[PBE] orthorhombic Sn2SSe (Pmm2, orthorhombic), +2% (001) biaxial strain: energy relative to the unstrained cell = 5.533 meV/atom, mean in-plane stress, positive in tension = 1.686 GPa